First-principles data

DFT-PBEsol run on monoclinic GeSi2O6 [C2], neutral V_Si center, calculated in a cell of 36 atoms (remark: doubtful) finished: total magnetic moment per cell = 4 μB
DFT-PBE run on theta-Al2O3 [C2/m], neutral O vacancy (site 2 of 3), 30-atom cell finished: mean radial displacement of the defect's first coordination shell (positive outward) = -0.070 Å, maximum change in position of a host atom = 0.149 Å
rSCAN run on BeCo [Pm-3m] finished: DOS near EF (about ±0.2 eV) = 0.857 states/eV per atom, average electron speed at the Fermi level = 3.803 10⁵ m/s, spin polarization ratio near the Fermi energy = -63.80 %, maximum spin magnetic moment on a single atom = 0.508 μB
DFT-HSE06 run on trigonal ordered Cd0.5Hg0.5S(11-20) [P3m1], slab thickness = 6.2 Å finished: calculated direct band gap = 2.658 eV
DFT (LDA) run on CoNiSi2As2 [R3m], (11-20) surface, 8.2 Å film finished: DOS near EF (about ±0.2 eV) = 0.415 states/eV per atom
DFT-PBE run on corundum-type In2O3(0001) [R-3c], slab thickness = 4.9 Å finished: electron affinity χ = 4.38 eV [expt.: In2O3 (Ia-3): electron affinity 4.3 eV]
optB88-vdW run on orthorhombic BN [Fmm2], 2D sheet, 1-layer finished: cleavage energy = 0.53 J m⁻²
DFT-r2SCAN run on α-Bi2SeO5 [Aem2], neutral V_Bi center (site 2 of 3), calculated in a cell of 32 atoms finished: total magnetic moment per cell = 1 μB, maximum spin magnetic moment on a single atom = 0.638 μB
DFT-PBEsol run on trigonal K2Sb2HfS6 [P-3], neutral Sb_i center, calculated in a cell of 33 atoms finished: maximum change in position of a host atom = 0.245 Å
SevenNet-l3i5 (machine-learned potential) run on In2CO [R3m] finished: E_form = -0.18 eV per atom
RPBE run on SiC7 [P-42m], neutral C vacancy (site 2 of 3), under -1% of biaxial strain in the (001) plane, 32-atom cell, C-rich (remark: doubtful: it includes the strain energy of another functional's geometry) finished: E_form = 3.13 eV
DFT-PBEsol run on Hf4P2Se3SCl2, 2D sheet (remark: doubtful) finished: electron affinity χ = 5.10 eV